First-principles data

ZrTi$_{3}$Au$_{4}$Al$_{4}$ (No. 12) by EAM (force field) (remark: doubtful: it relaxed to a cell whose proportions differ from the given one's by over 8%) => elastic-constant Debye temperature T$_{D}$ 184.5 K
GdGa$_{3}$O$_{6}$ (No. 12) by SevenNet-0 (machine-learned potential) => elastic-constant Debye temperature T$_{D}$ 423.2 K
MnCoSi$_{4}$ (No. 123) by PBEsol => elastic-constant Debye temperature T$_{D}$ 648.4 K
In$_{4}$AlSb$_{5}$ (No. 44) by PBEsol => elastic-constant Debye temperature T$_{D}$ 208.1 K
MoRu$_{2}$Si (No. 123) by r2SCAN => elastic-constant Debye temperature T$_{D}$ 538.1 K
TiZn$_{2}$Si (No. 123) by PBEsol => elastic-constant Debye temperature T$_{D}$ 498.7 K
Ti$_{2}$WAl (No. 123) by r2SCAN => elastic-constant Debye temperature T$_{D}$ 414.8 K
ZrNiB$_{4}$ (No. 65) by PBEsol => elastic-constant Debye temperature T$_{D}$ 836.7 K